Crystal	Space group	Method	Remark	Enthalpy of mixing ΔH$_{mix}$ from the Cm end members Ga$_{4}$TeSeS$_{2}$ and In$_{4}$TeSeS$_{2}$ [meV/atom]
InGa3TeSeS2	Cm	revPBE0+SOC	doubtful: it includes the strain energy of another functional's geometry	19.73